Relaxed structures from a DFT study of these cases:
- interstitial Cl in PtSi (Pnma)
- Cl on Si's site in PtSi (Pnma)
- off-center Cl on Pt's site in PtSi (Pnma)

They can include metastable forms and reference structures, such as a clean host or a free molecule. Learned potentials proposed many of the starting structures, and made any amorphous part.

A periodic cell (ClPt96Si96), relaxed in PBEsol:
193
Lattice="-11.1608 10.8233 0 11.1608 10.8233 0 0 -10.8233 -11.8373" pbc="T T T"
Cl 2.544 8.087 -11.755
Si -6.463 -0.709 -11.398
Si -0.999 2.693 -11.36
Si -6.58 2.762 -11.356
Si 4.8 6.211 -11.446
Si -0.976 -8.095 -11.344
Si -0.969 -4.496 -11.335
Si 4.584 -4.482 -11.341
Si -0.977 -0.883 -11.34
Si 4.582 -0.888 -11.342
Si 4.57 2.719 -11.345
Si -1.081 6.269 -11.332
Si -1.064 10.029 -11.322
Pt 2.726 4.347 -10.818
Pt 2.782 -6.351 -10.693
Pt -2.74 -6.321 -10.719
Pt -2.773 -2.734 -10.718
Pt 2.774 -2.747 -10.693
Pt -8.367 0.806 -10.71
Pt 2.767 0.832 -10.689
Pt -2.784 0.859 -10.708
Pt 8.329 0.896 -10.702
Pt -2.828 4.464 -10.706
Pt -2.85 8.089 -10.688
Pt -5.548 -2.54 -10.154
Pt 0.024 -6.287 -10.011
Pt -0.004 -2.673 -10.01
Pt 5.552 -2.666 -10.014
Pt 0 0.936 -10.012
Pt 5.54 0.922 -10.018
Pt -5.572 1.068 -10
Pt 5.66 4.428 -10.009
Pt -0.065 4.505 -10.011
Pt -5.605 4.568 -10.013
Pt -0.128 8.168 -9.999
Pt -0.008 11.79 -10.01
Si 1.438 6.371 -9.518
Si 1.726 9.801 -9.463
Si -3.723 -4.513 -9.401
Si 1.807 -4.528 -9.372
Si -3.784 -0.911 -9.392
Si 1.796 -0.935 -9.365
Si 7.361 -0.894 -9.37
Si -9.341 2.657 -9.388
Si -3.766 2.685 -9.363
Si 1.795 2.696 -9.374
Si 7.407 2.708 -9.374
Si -3.807 6.288 -9.374
Pt 3.723 6.451 -9.366
Si 3.638 8.647 -8.722
Si -1.794 -2.696 -8.389
Si 3.774 -2.723 -8.378
Si -7.402 0.92 -8.383
Si -1.802 0.88 -8.386
Si 3.761 0.873 -8.377
Si -7.385 4.507 -8.38
Si -1.837 4.477 -8.369
Si 9.392 4.501 -8.391
Si -1.791 11.73 -8.377
Si 3.821 4.393 -8.257
Si -1.887 8.118 -8.345
Pt -5.608 -0.858 -7.786
Pt 0.036 -4.483 -7.738
Pt 0.005 -0.873 -7.74
Pt 5.581 -0.872 -7.744
Pt -0.007 2.727 -7.745
Pt 5.604 2.706 -7.735
Pt -5.575 2.765 -7.73
Pt -0.087 6.322 -7.71
Pt 5.794 6.256 -7.671
Pt -5.579 6.352 -7.735
Pt 0.018 9.955 -7.744
Pt 0.035 13.552 -7.741
Pt -2.804 -0.924 -7.067
Pt 2.796 -0.944 -7.06
Pt -8.354 2.71 -7.053
Pt -2.793 2.66 -7.053
Pt 8.405 2.708 -7.059
Pt -8.355 6.286 -7.059
Pt 8.473 6.301 -7.062
Pt 2.768 2.631 -7.027
Pt -2.804 6.28 -7.043
Pt -2.771 9.926 -7.044
Pt 2.655 6.206 -6.86
Pt 2.774 9.988 -6.925
Si 0.973 -2.685 -6.41
Si -4.602 0.915 -6.43
Si 0.957 0.911 -6.412
Si 6.588 0.908 -6.423
Si -10.178 4.524 -6.41
Si -4.593 4.533 -6.411
Si 0.973 4.515 -6.412
Si 6.599 4.466 -6.382
Si -4.576 8.144 -6.431
Si 1.037 8.117 -6.45
Si 6.536 8.15 -6.443
Si 1.006 11.735 -6.419
Si 4.581 6.338 -5.496
Si -1.013 -0.889 -5.426
Si -6.565 2.729 -5.423
Si -0.993 2.723 -5.432
Si 4.592 2.729 -5.424
Si -6.567 6.336 -5.41
Si -1.002 6.334 -5.397
Si 10.187 6.34 -5.401
Si -6.567 9.945 -5.426
Si -0.963 9.936 -5.433
Si 4.594 9.936 -5.42
Si -0.972 13.552 -5.424
Pt 2.767 0.839 -4.809
Pt -2.814 0.861 -4.79
Pt -8.384 4.503 -4.804
Pt -2.788 4.464 -4.795
Pt 8.373 4.495 -4.782
Pt -8.389 8.081 -4.819
Pt -2.768 8.105 -4.802
Pt 8.327 8.102 -4.806
Pt -2.778 11.726 -4.796
Pt 2.759 4.401 -4.72
Pt 2.773 8.103 -4.743
Pt 2.779 11.769 -4.74
Pt -0.032 -2.664 -4.083
Pt -0.039 0.942 -4.098
Pt -5.569 4.535 -4.106
Pt -0.01 4.541 -4.1
Pt 5.554 4.573 -4.106
Pt 0.01 8.15 -4.105
Pt 5.552 8.143 -4.103
Pt -5.551 8.167 -4.135
Pt 5.573 11.747 -4.106
Pt -5.559 11.78 -4.127
Pt -0.008 11.751 -4.102
Pt -0.016 15.368 -4.087
Si 1.787 -0.93 -3.483
Si -3.773 2.684 -3.464
Si -3.72 6.303 -3.502
Si 1.806 6.283 -3.462
Si 7.347 6.307 -3.483
Si -3.729 9.924 -3.489
Si 1.808 9.933 -3.46
Si 7.353 9.905 -3.467
Si -3.772 13.531 -3.465
Si 1.785 13.545 -3.455
Si 1.784 2.637 -3.449
Si -9.365 6.316 -3.443
Si -7.352 11.845 -2.559
Si -1.833 0.895 -2.472
Si -1.787 4.488 -2.47
Si 3.774 4.509 -2.461
Si -7.333 8.1 -2.548
Si -1.769 8.112 -2.476
Si 3.77 8.091 -2.463
Si 9.292 8.107 -2.497
Si -1.789 11.717 -2.474
Si 3.783 11.662 -2.475
Si 3.794 15.146 -2.547
Si -1.827 15.309 -2.464
Pt -5.452 6.378 -1.875
Pt -5.498 9.969 -1.879
Pt -0.006 -0.829 -1.837
Pt 0.009 2.73 -1.821
Pt 0.032 6.339 -1.824
Pt 5.56 6.351 -1.833
Pt 0.026 9.957 -1.828
Pt 5.57 9.953 -1.829
Pt -5.569 13.567 -1.842
Pt 0.002 13.578 -1.825
Pt 5.607 13.565 -1.829
Pt -0.047 17.162 -1.838
Pt -8.229 10.111 -1.32
Pt 2.994 16.883 -1.293
Pt -2.729 6.29 -1.157
Pt 2.802 13.378 -1.157
Pt -2.838 17.102 -1.155
Pt -2.77 2.686 -1.136
Pt 2.798 2.713 -1.129
Pt 2.793 6.283 -1.123
Pt -2.745 9.892 -1.149
Pt 2.795 9.855 -1.129
Pt 8.35 9.9 -1.142
Pt -2.787 13.486 -1.139
Si 1.01 0.91 -0.498
Si -4.534 4.511 -0.515
Si 0.995 4.519 -0.499
Si 0.992 8.133 -0.498
Si 6.549 8.134 -0.505
Si -4.553 8.169 -0.543
Si 0.978 11.742 -0.497
Si 6.551 11.74 -0.498
Si -4.574 11.76 -0.503
Si -4.607 15.355 -0.507
Si 0.984 15.379 -0.54
Si 0.484 18.98 -0.47

A periodic cell (ClPt95Si96), relaxed in PBEsol:
192
Lattice="-11.1608 10.8233 0 11.1608 10.8233 0 0 -10.8233 -11.8373" pbc="T T T"
Si -0.98 -8.122 -11.352
Si -0.98 2.711 -11.352
Si -0.987 6.324 -11.351
Si -0.987 9.911 -11.351
Si -0.986 -4.51 -11.338
Si 4.609 -4.511 -11.343
Si -6.583 -0.906 -11.342
Si -0.986 -0.902 -11.338
Si 4.609 -0.9 -11.343
Si -6.559 2.703 -11.348
Si 4.602 2.709 -11.348
Si 4.578 6.318 -11.342
Pt -2.798 -6.322 -10.742
Pt 2.798 -6.327 -10.707
Pt -2.807 -2.706 -10.746
Pt 2.807 -2.706 -10.714
Pt -8.391 0.892 -10.707
Pt -2.798 0.911 -10.742
Pt 2.798 0.916 -10.707
Pt 8.358 0.921 -10.672
Pt -2.802 4.491 -10.672
Pt 2.77 4.52 -10.707
Pt -2.803 8.117 -10.663
Pt 2.75 8.117 -10.714
Pt 0.024 -6.321 -10.029
Pt -5.608 -2.706 -10.011
Pt 0.029 -2.706 -10.036
Pt 5.578 -2.706 -10.012
Pt -5.603 0.898 -10.014
Pt 0.024 0.91 -10.029
Pt 5.577 0.904 -10.022
Pt -5.584 4.508 -10.022
Pt -0.017 4.522 -10.023
Pt 5.558 4.514 -10.014
Pt -0.023 8.117 -10.017
Pt -0.017 11.712 -10.023
Si -3.786 -4.509 -9.411
Si 1.835 -4.511 -9.394
Si -3.786 -0.902 -9.411
Si 1.835 -0.901 -9.394
Si 7.385 -0.893 -9.366
Si -9.348 2.697 -9.38
Si -3.79 2.688 -9.383
Si 1.812 2.714 -9.38
Si 7.371 2.724 -9.383
Si -3.776 6.305 -9.366
Si 1.785 6.314 -9.379
Si 1.785 9.921 -9.379
Si -1.764 -2.706 -8.461
Si -1.773 1.032 -8.478
Si 9.388 4.379 -8.478
Si 3.796 -2.706 -8.382
Si -7.396 0.912 -8.383
Si 3.798 0.903 -8.384
Si -7.363 4.509 -8.384
Si -1.799 4.521 -8.371
Si 3.765 4.5 -8.383
Si -1.805 8.117 -8.364
Si 3.74 8.117 -8.403
Si -1.799 11.714 -8.371
Pt 0.081 -4.503 -7.751
Pt 0.081 -0.909 -7.751
Pt -5.569 -0.887 -7.744
Pt 5.602 -0.893 -7.738
Pt -5.558 2.686 -7.734
Pt 0.024 2.708 -7.748
Pt 5.602 2.726 -7.734
Pt -5.559 6.304 -7.738
Pt -0.004 6.318 -7.743
Pt 5.592 6.299 -7.744
Pt -0.004 9.917 -7.743
Pt 0.024 13.527 -7.748
Pt -2.645 -0.7 -7.242
Pt 8.516 6.111 -7.242
Pt 2.827 -0.905 -7.059
Pt -8.35 2.722 -7.053
Pt 2.811 2.69 -7.053
Pt -8.333 6.317 -7.059
Pt 2.79 6.306 -7.058
Pt 2.79 9.929 -7.058
Pt -2.773 2.722 -7.044
Pt 8.388 2.69 -7.044
Pt -2.787 6.313 -7.033
Pt -2.787 9.921 -7.033
Si 0.972 -2.706 -6.411
Si -4.564 0.877 -6.404
Si 1.005 0.911 -6.408
Si 6.571 0.914 -6.411
Si -10.156 4.501 -6.408
Si -4.59 4.498 -6.411
Si 0.982 4.515 -6.416
Si 6.597 4.535 -6.404
Si -4.597 8.117 -6.409
Si 0.977 8.117 -6.42
Si 6.104 8.117 -6.36
Si 0.982 11.72 -6.416
Cl 8.156 8.117 -5.757
Si -0.899 -0.796 -5.408
Si -6.565 2.716 -5.421
Si -1.007 2.72 -5.415
Si 4.596 2.695 -5.421
Si 4.538 6.247 -5.379
Si 10.262 6.207 -5.408
Si -6.571 6.314 -5.411
Si -0.999 6.317 -5.414
Si -6.571 9.92 -5.411
Si -0.999 9.918 -5.414
Si 4.538 9.987 -5.379
Si -1.007 13.515 -5.415
Pt -2.782 0.745 -4.767
Pt 2.802 0.884 -4.785
Pt -8.359 4.527 -4.785
Pt -2.81 4.476 -4.767
Pt 2.763 4.495 -4.785
Pt 8.379 4.667 -4.767
Pt -8.425 8.117 -4.778
Pt -2.817 8.117 -4.769
Pt 2.727 8.117 -4.766
Pt 2.763 11.74 -4.785
Pt -2.81 11.759 -4.767
Pt -0.1 -2.706 -4.14
Pt 0.016 0.998 -4.069
Pt -5.58 4.513 -4.093
Pt -0.025 4.529 -4.091
Pt 5.57 4.463 -4.091
Pt -5.611 8.117 -4.09
Pt -0.029 8.117 -4.09
Pt 5.454 8.117 -4.061
Pt -5.58 11.722 -4.093
Pt -0.025 11.705 -4.091
Pt 5.57 11.772 -4.091
Pt 0.016 15.237 -4.069
Si 1.772 -0.902 -3.464
Si -3.758 2.629 -3.474
Si -9.389 6.313 -3.464
Si -3.782 6.303 -3.456
Si 7.387 6.531 -3.481
Si 7.387 9.704 -3.481
Si -3.782 9.932 -3.456
Si -3.758 13.606 -3.474
Si 1.82 2.701 -3.449
Si 1.786 6.297 -3.449
Si 1.786 9.938 -3.449
Si 1.82 13.534 -3.449
Si 9.156 8.117 -2.704
Si -1.813 0.864 -2.457
Si -1.808 4.499 -2.456
Si 3.793 4.501 -2.455
Si -7.4 8.117 -2.465
Si -1.809 8.117 -2.455
Si -7.376 11.712 -2.465
Si -1.808 11.736 -2.456
Si 3.793 11.734 -2.455
Si 3.784 15.347 -2.465
Si -1.813 15.371 -2.457
Si 3.715 8.117 -2.419
Pt -0.011 -0.886 -1.846
Pt 0.022 2.731 -1.813
Pt -5.571 6.312 -1.82
Pt 0.009 6.317 -1.816
Pt 5.61 6.3 -1.825
Pt -5.571 9.922 -1.82
Pt 0.009 9.918 -1.816
Pt 5.61 9.935 -1.825
Pt -5.555 13.53 -1.822
Pt 0.022 13.504 -1.813
Pt 5.606 13.528 -1.822
Pt -0.011 17.12 -1.846
Pt -2.768 2.685 -1.146
Pt 2.811 2.689 -1.14
Pt -2.778 6.305 -1.146
Pt 2.813 6.297 -1.126
Pt -8.373 9.918 -1.14
Pt -2.778 9.93 -1.146
Pt 2.813 9.938 -1.126
Pt 8.386 9.902 -1.082
Pt -2.768 13.549 -1.146
Pt 2.811 13.546 -1.14
Pt 2.788 17.14 -1.14
Pt -2.774 17.156 -1.082
Si 0.983 0.892 -0.513
Si -4.6 4.506 -0.505
Si 1.004 4.514 -0.501
Si -4.608 8.117 -0.504
Si 1.007 8.117 -0.507
Si 6.589 8.117 -0.497
Si -4.6 11.729 -0.505
Si 1.004 11.721 -0.501
Si 6.606 11.713 -0.516
Si -4.554 15.345 -0.516
Si 0.983 15.342 -0.513
Si 0.958 18.941 -0.53
